First-principles data

Formula, Case, Functional, Remark, Thermodynamically stable charge state at E_F = E_VBM of orthorhombic Hf0.5Zr0.5O2 [e], Lowest-energy charge state with the Fermi level at the conduction-band minimum of orthorhombic Hf0.5Zr0.5O2 [e]
interface-adjacent O vacancy for o-Hf0.5Zr0.5O2(100) on a-Al2O3, "site 2.8 Å inside orthorhombic Hf0.5Zr0.5O2, counted from interface 2, coordinated to 2 Hf and 2 Zr", TASK, one site in one model; shallow levels aren't counted, 2, -2